Calculated properties

zinc blende gallium(III) arsenide (#216), arsenic–hydrogen defect pair (As_Ga–H_i), charge +1 / r2SCAN / Bader atomic charge at a single As site (distance to defect centre: 0.8 Å): -0.24 e / Bader atomic charge at a single As site (distance to defect centre: 2.3 Å): 0.09 e / q_Bader(Ga) averaged over 3 atoms 2.6 Å from the defect center: 0.66 e / q_Bader(As) averaged over 3 atoms 4.0 Å from the defect center: -0.48 e / q_Bader(As) averaged over 3 atoms 4.2 Å from the defect center: -0.64 e / q_Bader(Ga) averaged over 5 atoms 4.6 Å from the defect center: 0.66 e
amorphous In-Ga oxide (In:Ga = 3:1), O atom (bonded to 4 In at 2.08 to 2.42 Å), defect-free, quenched sample 3 / HSE06 on r²SCAN geometries (remark: such values missed their lab check; a learned potential made the glass) / oxygen-17 quadrupolar coupling C_Q: -3.42 MHz
amorphous InGaZnO4, O atom (neighbours Ga at 1.88 Å (which has 4 O), Zn at 2.04 Å (4 O), In at 2.11 Å (5 O), Zn at 2.37 Å (4 O); 2.05 Å from the defect) at an O vacancy (charge +2; the missing O was bonded to 2 In and 2 Zn; nearest metals Zn at 2.1 Å, In at 2.3 Å, In at 2.4 Å, Zn at 2.6 Å and Ga at 3.2 Å), 1 eV broadening, energy scale calibrated to ZnO's measured peak / LAK with a full core hole on r²SCAN geometries (remark: not checked against measurements; a learned potential made the glass) / maximum cross-section σ_max of the 1st of 2 O K-edge absorption peaks: 1.03 Mb / O K-edge XAS intensity at the top of peak 2 of 2 (as a cross section): 0.70 Mb
adsorbed N2H4 on Mo(110) / RPBE//rev-vdW-DF2 (remark: the same calculation in rev-vdW-DF2 missed its lab check on binding energies) / harmonic-oscillator adsorption free energy at 10 Pa, 200 °C: 0.38 eV / harmonic-oscillator adsorption free energy at 10 Pa, 300 °C: 0.63 eV / harmonic-oscillator adsorption free energy at 10 Pa, 400 °C: 0.89 eV
InGaZnO4 (R3m) with Nb on 25% of the Zn sites (3.1×10²¹ cm⁻³), crystal with Ga and Zn in separate layers, periodic array of neutral dopants, at the undoped r2SCAN lattice, no spin-orbit coupling / LAK on r²SCAN geometries (remark: not checked against measurements; the valence band edge is ill-defined) / mean energy of the second-lowest majority-spin Nb d level in the conduction band (above the valence band edge): 5.14 eV / bottom of the second-lowest majority-spin Nb d level in the conduction band (above the valence band edge): 4.76 eV / top of the second-lowest majority-spin Nb d level in the conduction band (above the valence band edge): 5.41 eV / filling of the second-lowest majority-spin Nb d level in the conduction band: 0.0 % / share on Nb of the second-lowest majority-spin Nb d level in the conduction band: 58 %
gas-phase reaction Zr(NEtMe)(OMe)3 → Zr(OMe)3 + NEtMe / a collision-limit estimate on ωB97M(2)//PBE0-D3(BJ) (remark: not checked against measurements) / upper-limit estimate of log10(k_∞ / s⁻¹) at T = 200 °C: -18.8 / upper-limit estimate of log10(k_∞ / s⁻¹) at T = 300 °C: -11.9 / upper-limit estimate of log10(k_∞ / s⁻¹) at T = 400 °C: -7.1
gas-phase reaction InH2Ph → InH2 + Ph / a collision-limit estimate on CCSD(T)//PBE0-D3(BJ) (remark: not checked against measurements) / upper-limit estimate of log10(k_∞ / s⁻¹) at T = 200 °C: -16.6 / upper-limit estimate of log10(k_∞ / s⁻¹) at T = 300 °C: -10.6 / upper-limit estimate of log10(k_∞ / s⁻¹) at T = 400 °C: -6.4
initially bare Ru(10-10), after adsorbing 13.1 O per nm², 0.92 nm² cell / rev-vdW-DF2//r²SCAN+rVV10 (remark: r2SCAN+rVV10 missed its lab check on level shifts; r2SCAN+rVV10's magnetism here may be an artefact) / electronic work function: 6.97 eV / change in work function from the unmodified surface: 1.96 eV
Re segregant at the O-terminated Mo(110)/SiO2(0001) coincidence interface (SiO2 as α-quartz), most stable site, one solute atom per 1.19 nm², matched at 17:6 surface cells, rotated by 4.7°, SiO2 strained by -0.9% and -4.3% / r2SCAN (remark: an idealized interface, with no sites tried inside the SiO2; the partner has distorted) / nearest Mo neighbour distance from the Re solute: 2.62 Å / Bader partial charge of the Re impurity atom: -0.87 e / volume of the Voronoi polyhedron around the Re solute: 15.8 Å3
single Rh vacancy at the mixed Al/Rh-terminated RhAl(211) surface (CsCl type), ideal cut / r²SCAN + transition-state theory with r²SCAN vibrations (remark: this method missed its lab check on pure metals' adatoms; uses lower magnetic states in which it wasn't relaxed; this ideal face wouldn't be stable in equilibrium) / log10[D_d (cm²/s)] across [01-1] at T = 300 °C: -27.3
gas-phase ion-pair formation e⁻ + SeCl(NMe2) → Se(NMe2)⁺ + Cl⁻ + e⁻ / CCSD(T)//ωB97X-D3(BJ) (remark: not checked against measurements) / thermodynamic threshold energy at 0 K: 6.62 eV
Si-C bond breaking by F⁻ in the water-solvated SiF3-CH3 cluster model of a low-dielectric-constant organosilicate, 4 further explicit waters, etchant at 1 mol/L, an alternative to the lowest path found, associative path / ωB97M-V/SMD//B3LYP-D4 (remark: this method missed its lab check; a structure keeps a stray imaginary mode) / Gibbs free energy of activation ΔG‡ at 25 °C for the greatest climb from the reactants or any previously reached minimum: 138.3 kJ mol⁻¹
clean (110) facet of W, reaction [C5H14NSi]* + AlMe2(OiPr) → Me* + [C5H14NSi]AlMe(OiPr)* (AlMe2(OiPr) = isopropoxodimethylaluminium) at a full inhibitor layer of (dimethylamino)trimethylsilane (bound by SiMe3(NMe2) → SiC5H14N* + ½ H2; 2.0 per nm²), 1.48 nm² cell, gas at 10 Pa / transition-state theory on r²SCAN+rVV10 (remark: not checked against measurements; no saddle was found; other bonds change too; the product can fall back, so it assumes a further step that takes 1 s; the products lie above the transition state; with estimated vibrations) / lg(r_net / s⁻¹) per site, competing pathways excluded, T = 150 °C: -9.8 / lg(r_net / s⁻¹) per site, competing pathways excluded, T = 250 °C: -11.0 / lg(r_net / s⁻¹) per site, competing pathways excluded, T = 350 °C: -11.7
gas-phase dissociative ionization e⁻ + tBuNH2 → (CH3)2CNH2 + CH3⁺ + 2 e⁻, parent molecule: tert-butylamine / PBE0-D3(BJ)//ωB97X-D3(BJ) / thermodynamic threshold energy at 0 K: 13.24 eV
HF2⁻-mediated Ge–Ge scission of Ge(SiH3)2(OH)-GeH3 (a cluster representing SiGe) in aqueous medium, 3 further explicit waters, etchant at 1 mol/L, an alternative to the lowest path found, direct path with no adduct / ωB97M-V/SMD//B3LYP-D4 (remark: this method missed its lab check; ωB97M-V's barriers for Ge and SiGe are far above those from measured etch rates) / Gibbs free energy of activation ΔG‡ at 25 °C for the greatest climb from the reactants or any previously reached minimum: 144.9 kJ mol⁻¹
monoclinic gallia, carbon interstitial, net spin 0 μB at charge +4 and 1 μB at charge +3 / DD-r²SCAN + one-dimensional multiphonon theory with HSE06 coupling (remark: one charge is never the lowest (negative U); from an extrapolated curve; near or past the s-wave limit, so it only shows fast capture; such values missed their lab check badly, and real capture can be far faster) / σ_n (direct multiphonon, 300 K, q = +4): 4.5e-12 cm²